Simulation summary

| Compound | Space group | Case | Functional | Remark | Result |
|---|---|---|---|---|---|
| tetragonal Ga2Nb5Sb | I4/mcm, tetragonal | - | r²SCAN+SOC | - | density of states within about 0.4 eV of the Fermi energy 0.321 states/eV per atom |
| tetragonal Al7AuLa2 | P4mm, tetragonal | - | r²SCAN+SOC | - | density of states within about 0.4 eV of the Fermi energy 0.347 states/eV per atom |
| monoclinic B2Ca3PdPt6 | C2/m, monoclinic | - | HISS | - | density of states within about 0.4 eV of the Fermi energy 0.173 states/eV per atom |
| Ti3VC2P2 | P3m1 | - | r2SCAN meta-GGA | - | formation enthalpy -1.08 eV/atom |
| beta-tellurium(VI) oxide | - | Y incorporated on the Te sublattice (Y_Te), substituted fraction x = 1/8 | mBJ | - | total spin moment per cell 3 Bohr magnetons; maximum local spin moment 0.410 Bohr magnetons |
| monoclinic Ga2Sr2Zn | C2/m, monoclinic | - | r2SCAN meta-GGA | - | density of states within about 0.2 eV of the Fermi energy 0.581 states/eV per atom; modulus of rigidity (Hill average) 22.96 GPa; Young's modulus E in the Hill approximation 57.22 GPa; ν_VRH 0.246; polycrystalline longitudinal sound velocity 3.766 km/s; v_t (polycrystal) 2.186 km/s |
| CsScS2 | R3m | (11-20) surface, 9.6 Å film | r2SCAN meta-GGA | - | surface energy 0.44 J m-2 |
| Mg6ZnIn2 | P-62m | - | PET-OMat-S (machine-learned potential) | - | wavenumber of the lowest-lying optical phonon at the Brillouin zone centre (negative if imaginary) 54.62 cm^-1 |
| InGa3PAs3 | R3m | neutral P-on-Ga antisite (site 2 of 3), 32-atom cell, from the pure elements | r2SCAN meta-GGA | - | formation energy 2.68 eV |
| tetragonal CoPt2(100) surface | I4/mmm, tetragonal | d_slab = 6.7 Å | vdW-DF-cx | doubtful: it includes the strain energy of another functional's geometry | surface energy 2.83 J m-2 |
| trigonal Al6Cu3Rh(11-20) surface | P3m1, trigonal | d_slab = 8.3 Å | PET-MAD-S 1.6 (machine-learned potential) | - | surface energy 1.42 J m-2 |
| Ac2SH4 | R-3m | neutral H vacancy (11-fold site), 49-atom cell | DFT (PBEsol) | - | total spin moment per cell 1 Bohr magnetons; maximum local spin moment 0.033 Bohr magnetons |